GGA-PBEsol predicts that Ti6CuAl5 (Cmmm, #65) has a DOS within ~0.4 eV of E_F of 0.907 states/eV per atom.
GGA-PBEsol gives Vac_Zr (q = 0) (site 4 of 4) in ScZr4Ni5Sn5 (R3m, #160) (45 atoms per supercell) a DOS within ~0.4 eV of E_F of 0.658 states/eV per atom.
GGA-PBEsol predicts that Si_Ge in LaAg2SnGe (I4mm, #107) (on 1 of 5 sublattice sites) has a DOS within ~0.4 eV of E_F of 0.278 states/eV per atom.
GGA-PBEsol gives Pt substituting for Au in Ca5Au2Sn (Fmmm) (1 in 8) a DOS within ~0.4 eV of E_F of 0.654 states/eV per atom.